{"formula": "germanium-I", "case": "Cu_Ge, most favourable atomic arrangement for each defect charge", "xc": "DFT-HSE06", "remark": "the spin is unsure", "min eig(Pij), elastic dipole tensor, q = -1, EF − E_VBM = 0 (positive for expansion) [eV]": -9.0, "P2 (principal elastic dipole components ordered P1 ≤ P2 ≤ P3, positive = expansive), q = -1, EF = E_VBM [eV]": 2.0, "maximum principal elastic dipole, charge -1, EF − E_VBM = 0 (positive for expansion) [eV]": 2.0}
{"formula": "amorphous WO3 with 4.1 OH per nm² (a model of tungsten's native oxide)", "case": "reaction O-H* + MoCl5 → O-MoCl4* + HCl at a full inhibitor layer of butylphosphonic acid (bound by BuPO3H2 + OH* → PC4H10O3* + H2O; 1.4 per nm²), less one molecule per cell,, 1.46 nm² cell", "xc": "rev-vdW-DF2//r2SCAN+rVV10", "remark": "not checked against measurements; one patch of a glass that a learned potential made", "transition-state energy relative to the separated reactants [eV]": -0.19, "activation energy Ea referenced to the adsorbed state [eV]": 0.61, "TS energy on the inhibited surface relative to that on the uninhibited surface, each at its best site [eV]": -0.08, "ΔEr for forming the adsorbed products from the non-interacting reactants [eV]": -0.79, "reaction energy from the separated reactants to the separated products [eV]": -0.49}
{"formula": "the gas-phase dissociative electron attachment e⁻ + Ni(allyl)2 → Ni(allyl) + allyl⁻", "xc": "B2GP-PLYP-D3(BJ)//ωB97X-D3(BJ)", "remark": "not checked against measurements", "thermochemical onset at 0 K [eV]": 3.45}
{"formula": "SiC", "sg": "F-43m", "case": "Sc on Si's site at the intrinsic stacking fault on (111), charge -1", "xc": "HSE06 on r2SCAN geometries (VASP)", "remark": "not checked against measurements; uncertain by about 0.01 eV from the potential step across the fault", "dopant segregation energy at the site closest to the fault plane, taken from the side of the polar fault with the lower dopant energy, negative values meaning segregation is favored [eV]": -0.163}